We ran PBE+D3(BJ) on BiIn₂SbTe₆ in R3m, #160 and found that its E_form is -0.2 eV atom⁻¹.